Simulation summary

* amorphous In-Ga-Zn-O (In:Ga:Zn = 1:1:2), Zn atom (bonded to 4 O; 2.31 Å from the defect) at an O vacancy holding two H (charge +2; as one H on metal and a hydroxyl; the missing O was bonded to 3 In and 1 Zn; nearest metals Zn at 1.9 Å, In at 2.0 Å, In at 2.3 Å, In at 2.9 Å and Zn at 3.7 Å): LAK on r²SCAN geometries (remark: such values missed their lab check; a learned potential made the glass) quadrupole coupling C_Q of ⁶⁷Zn -16.6 MHz
* gas-phase reaction Si(CH3)3(OCH(CH2N(CH3)2)(CH3)) → Si(CH3)3(OCH(CH2NCH3)(CH3)) + CH3: a collision-limit estimate on r²SCAN-D4//PBE0-D3(BJ) with Lindemann falloff (remark: not checked against measurements) log10 of an upper bound on the rate constant in s⁻¹ (300 °C, in 100 Pa of N2) -6.1
* clean C54-TiSi$_2$(001), surface Si atom (bonded to 3 Si and 4 Ti, and to O of the adsorbate; level with the adsorbate-free surface's top heavy atom) beside intact adsorbed CF3COOH, θ = 0.64 nm⁻²: r²SCAN ΔSCF on r²SCAN+rVV10 geometries (remark: its lab check passed, but had no case like this; the thin slab distorts; the surface is metastable, as it has a lower form) core-level Si 2p3/2 binding energy (from the Fermi level, calibrated to one measured line) 99.83 eV, core-level Si 2p3/2 binding-energy shift (relative to the substrate's own line) 0.85 eV, initial-state part of the Si 2p3/2 shift (relative to the substrate's own line) 0.83 eV, final-state (screening) part of the Si 2p3/2 shift (relative to the substrate's own line) 0.02 eV
* hexagonal aluminium nitride (P6$_3$mc), WZ, (10$\bar{1}$0)[0001] shear loading, other σ$_{ij}$ = 0: r²SCAN true shear stress (at 21% shear strain) 24.2 GPa, true shear stress (at 24.5% shear strain) 27.4 GPa
* gaseous IrH2Cl2, name: dichlorodihydridoiridium: ωB97M-V//ωB97X-D3(BJ) ground-state spin multiplicity 2
* SiMe3Cl adsorbed on bare wurtzite ZnO(10-10), undissociated, 0.75 molecules/nm²: ωB97M-V//r²SCAN+rVV10 (remark: not checked against measurements; at best metastable, as a reacted form is lower in r2SCAN+rVV10) adsorption energy (negative if bound) -0.93 eV
* adsorbed HCl splitting into Cl* and H* on Si-terminated MnP-type RhSi(011) (cell axes ordered b < a < c): optB88-vdW//rev-vdW-DF2 (remark: the same calculation in rev-vdW-DF2 missed its lab check) activation barrier from the adsorbed reactant 0.12 eV, energy of the transition state relative to the gas-phase reactant -0.25 eV
* amorphous hydrogenated carbon (a-C:H) containing 36 at.% hydrogen (C$_{96}$H$_{54}$ model), one Ar atom, in the limiting constriction of one cell, whose centre lies 1.6 Å from the nearest atom of the undistorted network, shortest contact 2.04 Å for Ar···H: r²SCAN on r²SCAN+rVV10 geometries (remark: not checked against measurements; the glass is a bond-switching model) barrier to permeation (highest point of the easiest path through the glass, relative to the free gas) 2.58 eV, barrier to diffusion (highest point of the easiest path through the glass, relative to the lowest site) 2.36 eV
* isolated neutral Tc–La diatomic system, lowest state found, V(r)/(Z_1Z_2e²/4πε_0r): scalar-relativistic r²SCAN (remark: not checked against measurements) screening function (0.8 Å apart) 0.0147, screening function (0.9 Å apart) 0.0104, screening function (1 Å apart) 0.00718
* amorphous In-Ga-Zn-O (In:Ga:Zn = 1:2:1), Ga atom (bonded to 4 O; 3.79 Å from the defect) at an O vacancy holding two H (charge 0; as two H on metals; the missing O was bonded to 3 In; nearest metals In at 2.1 Å, In at 2.1 Å, In at 2.1 Å, Ga at 3.2 Å and Zn at 3.7 Å): LAK on r²SCAN geometries (remark: such values missed their lab check; a learned potential made the glass; the sign means little, as η is near 1) quadrupole coupling C_Q of ⁷¹Ga 18.2 MHz
* β-Si3N4 (P63/m), Mn on Si's site: HSE06 (remark: less sure for a partly filled d or f shell; the host's gap may be too narrow; this method missed its lab check) transition level above valence band (+1/0) 0.62 eV, transition level below conduction band (+1/0) 5.14 eV, transition level above valence band (0/-1) 1.50 eV, transition level below conduction band (0/-1) 4.27 eV, transition level above valence band (-1/-2) 2.89 eV, transition level below conduction band (-1/-2) 2.88 eV
* 4H-carborundum, Mg$_{\mathrm{Si}}$ defect, 4H polytype, charge +1, spin 3/2, on the quasi-cubic site of Si, about C3v symmetry, nucleus: Si with 4 C at 1.86 to 1.88 Å, 1.86 Å from the atom with the most spin, mean of 6 alike: DD-PBE0 on HSE06 geometries (remark: the isotropic part lacks core polarization) isotropic ²⁹Si hyperfine coupling a 8.58 MHz, axial ²⁹Si hyperfine coupling b (A∥ = a + 2b) -0.41 MHz
* amorphous-phase Ga$_2$O$_3$, O atom (bonded to 3 Ga at 1.81 to 2.02 Å), pristine, quenched model 1: r²SCAN (remark: such values missed their lab check; a learned potential made the glass) quadrupole coupling C_Q of ¹⁷O 5.33 MHz, field-gradient asymmetry η 0.81
* reaction Ti(N(CH3)2)2(CH3)Cl* + H* → Ti(N(CH3)2)2Cl* + CH4* on Al-terminated γ-TiAl(110): RPBE//rev-vdW-DF2 (remark: this method puts whole depositions too far uphill) reaction energy (each species adsorbed separately) -0.73 eV
* the gas-phase reaction F2 → 2 F: r²SCAN-D4//PBE0-D3(BJ) (remark: not checked against measurements) reaction enthalpy at 298 K 155.1 kJ/mol
* OH-terminated amorphous Al$_2$O$_3$ (7.2 OH nm⁻²), Mo(C6H6)2 adsorbed on a full inhibitor layer of bis(dimethylamino)dimethylsilane (bound by SiMe2(NMe2)2 + H* → SiC4H12N* + C2H7N; 1.8 per nm²), less one molecule per cell,, 1.11 nm² periodic slab, gas held at 10 Pa: transition-state theory on rev-vdW-DF2//r²SCAN+rVV10 (remark: not checked against measurements; a structure isn't fully relaxed; one patch of a glass that a learned potential made; the slab has a lower form; with estimated vibrations) log10 of the equilibrium fractional coverage by the intact molecule, ignoring reactions (250 °C) -4.6
* polar orthorhombic (Pca21) ZrO2 with uncompensated vacancies on 3.12% of the O sites, (001) film at 0% biaxial strain, Zr32O62 cell, single domain, axis 1 the long one and 3 along the polarization as counted from fluorite: r²SCAN+rVV10 clamped-ion piezoelectric constant e33 0.67 C/m², internal-strain part of the piezoelectric constant e33 -2.70 C/m², clamped-ion elastic constant C33 403 GPa
* H interstitial in amorphous In-Ga-Zn-O (In:Ga:Zn = 3:1:1), mean over samples, Fermi level at the conduction band minimum, against ½H$_2$: HSE06 (relaxed in HSE06) (remark: a learned potential made the glass; not checked against measurements) formation energy at the most stable site (charge +1) -1.30 eV, formation energy at the most stable site (charge -1, counting only the hydride at -1) 0.93 eV
* clean GaN(0001)-2×2 with Ga adatoms, neutral P atom on N's site, 1.05 nm² cell: HSE06-D3(BJ)//r²SCAN+rVV10 (remark: r2SCAN+rVV10 missed its lab check; includes a rearrangement of the surface) segregation energy from the sixth atomic layer to the fourth atomic layer (negative if favourable) -0.45 eV
* alpha-quartz SiO2 (P3221), N on O's site next to interstitial Li, charge 0: r²SCAN (remark: such values missed their lab check) initial-state O 1s binding-energy shift from the perfect crystal (one atom 2.1 Å from the defect's centre) 0.03 eV, initial-state O 1s binding-energy shift from the perfect crystal (one atom 2.7 Å from the defect's centre, the lower in value of 2 sorts there) -0.44 eV, initial-state O 1s binding-energy shift from the perfect crystal (mean over 2 atoms 2.7 Å from the defect's centre, the higher in value of 2 sorts there) 0.71 eV, initial-state O 1s binding-energy shift from the perfect crystal (one atom 2.9 Å from the defect's centre) -0.55 eV, initial-state O 1s binding-energy shift from the perfect crystal (one atom 3.1 Å from the defect's centre) -0.33 eV, initial-state O 1s binding-energy shift from the perfect crystal (one atom 3.2 Å from the defect's centre) -0.33 eV
* reaction H2* → 2 H* on Mo(110) precovered with 1.1 PhEt per nm², 1.75 nm² cell, PhEt: ethylbenzene: optB88-vdW//rev-vdW-DF2 (remark: the same calculation in rev-vdW-DF2 missed its lab check on clean surfaces' barriers; it may split as it lands) activation barrier from the adsorbed reactant 0.07 eV
* interstitial H near the SiO$_2$/4H-SiC interfaces on both polar faces, 4.7 Å into the 4H-SiC from interface 2, the C face, (000-1), of 4H-SiC against SiO2, bonded to 1 C + 1 Si at charge +1, bonded to 3 Si at charge -1: HSE06 (remark: one site in one model; this method missed its lab check) isotropic H-1 hyperfine coupling of the atom with the most spin (charge state 0) 1036.9 MHz
* surface reaction SiH$_3$N(C(CH$_3$)(NCH$_3$))(CH$_3$)(ads) → Me-amd(ads) + SiH$_3$(ads) on RuSi(110) (CsCl structure type, Ru/Si termination), Me-amd: N,N'-dimethylacetamidinate: harmonic transition-state theory on r²SCAN+rVV10//rev-vdW-DF2 (remark: the same calculation in rev-vdW-DF2 missed its lab check on barriers; it probably has a faster way to split) log10 of the forward rate constant in s⁻¹ (200 °C) 5.2, log10 of the forward rate constant in s⁻¹ (300 °C) 6.5, log10 of the forward rate constant in s⁻¹ (400 °C) 7.4, log10 of the backward rate constant in s⁻¹ (300 °C, per site at unit coverages) 4.6, log10 of the reaction probability per collision from the gas (300 °C) 0.0
* formation of HCHO* and H* from CH$_3$O* on the Mo/N-terminated β-Mo$_2$N(001) slab: rev-vdW-DF2 (remark: this method missed its lab check) activation barrier from the adsorbed reactant 0.73 eV